DFT results

MgV2O4 [P3m1], Ti substituting for V (site 6 of 6), 1 in 12
functional: MS0
electronic DOS in a window of about ±0.4 eV centered on the Fermi energy: 0.216 states/eV per atom
spin polarization near the Fermi level: 98.06 %
cell spin magnetic moment: 23 μB
max. atomic spin moment m_s: 2.037 μB

(112̄0)-oriented Sn₂NiAuPd surface [P3m1, trigonal], 4.4 Å slab
functional: DFT-PBEsol
electronic DOS in a window of about ±0.2 eV centered on the Fermi energy: 0.578 states/eV per atom

BaTiS4 [C2/c], (110) surface, 12.7 Å film
functional: DFT-PBEsol
mean nearest-neighbor separation: 2.305 Å
film thickness (nucleus to nucleus): 11.34 Å
closest atom–atom distance: 2.075 Å

AgBiF4 [I41md], (100) surface, 11.5 Å film
functional: BLYP
remark: doubtful: it includes the strain energy of another functional's geometry
surface energy per unit area: 0.21 J m⁻²